DFT results

| Formula | Symmetry | Theory | Result |
|---|---|---|---|
| BaPdZn2 | R-3m, rhombohedral | r2SCAN | density of electronic states g(E) within roughly 0.2 eV on either side of the Fermi level 0.573 states/eV per atom; mean Fermi speed 5.097 10⁵ m/s; unscreened plasma energy averaged over polarisation directions 4.746 eV; bare in-plane plasma frequency ω_p,ab 5.519 eV; c-axis unscreened plasma energy 2.577 eV; direction-averaged ρλ 15.43 10⁻¹⁶ Ω m² |
| HfRh2Pt | P4/mmm, tetragonal | PBEsol+SOC | density of electronic states g(E) within roughly 0.2 eV on either side of the Fermi level 0.642 states/eV per atom |